Al in Fm3̄m, brittle cleavage along a (111) sheet of Cr solutes occupying Al lattice sites, Cr areal density 3.63 nm⁻², i.e. 1 per 4 in-plane primitive cells, uncharged cell, interlayer spacing 2.30 Å at the cut by DFT (r2SCAN) (remark: this method missed its lab check) => change in relaxed cleavage energy per chromium atom (energy of segregation from the crystal to the cleaved surface, negative means embrittlement) 0.16 eV, change in relaxed work of separation ΔW_sep/W_sep,0 relative to the pure crystal 5.0 %